Simulation summary

formula & space group & system & functional & remark & result \\
\hline
Zr$_{4}$SnC$_{2}$Se & P-6m2 & -0.75% (0001) biaxial strain & HSE03 & - & calculated band gap 0.00 eV \\
RuPt$_{3}$GeSi$_{3}$ & R3 & - & LDA & - & density of states within about 0.2 eV of the Fermi level 0.393 states/eV per atom \\
PbGe$_{2}$Cl$_{6}$ & C2/m & ε_[100] = -2%, uniaxial & LMBJ & - & mean electron mass 0.68 m_e \\
WSSe & R3m & - & r²SCAN+D3(BJ) & - & energy relative to the P3m1 order with 13% unlike pairs -4.469 meV/atom \\
ordered Si$_{0.5}$Sn$_{0.5}$ & I-4 & -0.8% (001) biaxial strain & r²SCAN & - & volume 26.6 Å³/atom \\
TiSTe & I212121 & - & r²SCAN & - & energy of formation -0.88 eV/atom \\
HfNb3Si2C6 & P3m1 & - & rMS-RPBEl & doubtful: it includes the strain energy of another functional's geometry & energy of formation 0.06 eV/atom \\
PdAl2 & Fm-3m & -1.5% biaxial strain in the (110) plane & MEAM (force field) & - & energy relative to the unstrained cell 2.699 meV/atom; mean in-plane stress, positive in tension -1.913 GPa \\
RhCo$_{2}$Cu$_{2}$Al & Imm2 & - & HSEsol & - & density of states within about 0.2 eV of the Fermi level 0.260 states/eV per atom; spin polarisation near the Fermi level -12.11 %; largest spin moment on one atom 2.168 μB \\
Ca$_{2}$NiO$_{3}$Br & P4/nmm & - & HSE06+D3(BJ) & - & largest spin moment on one atom 0.812 μB \\
Ba$_{3}$Sr$_{3}$SnPb$_{2}$Ge$_{3}$ & C2 & - & GGA-PBEsol & - & volume 33.6 Å³/atom \\
LaZrNO$_{2}$ & Pmma & - & r²SCAN & - & volume 14.4 Å³/atom \\
Co$_{3}$Ge$_{2}$S$_{2}$ & R-3m & - & PET-OMat-S (machine-learned potential) & - & bulk modulus 108 GPa \\
Al3BAs3Sb & Amm2 & -1% uniaxial strain along [001] & HSE & - & volume 21.7 Å³/atom \\
InGaSSe & Pmn21 & - & GLLB-SC & - & calculated smallest direct gap 2.628 eV \\
UFeAl & P-62m & - & LDA & - & density of states within about 0.2 eV of the Fermi level 1.827 states/eV per atom; largest spin moment on one atom 0.000 μB \\